monoclinic hafnium zirconium titanium sulfide HfZrTi₂S₈ in Pm
functional: MACE-MPA-0+D3(BJ) (machine-learned potential)
remark: without LO-TO splitting
top zone-centre optical mode: 345 cm-1

Zr3SiO4 in Imm2
functional: PET-OMat-S (machine-learned potential)
remark: without LO-TO splitting
top zone-centre optical mode: 488 cm-1

monoclinic tungsten molybdenum silicide W₃MoSi₈ in P2/m
functional: PET-OMAD-S (machine-learned potential)
remark: without LO-TO splitting
top zone-centre optical mode: 422 cm-1

TaNbN2 in P4/mmm
functional: DFT-PBE
remark: without LO-TO splitting
top zone-centre optical mode: 455 cm-1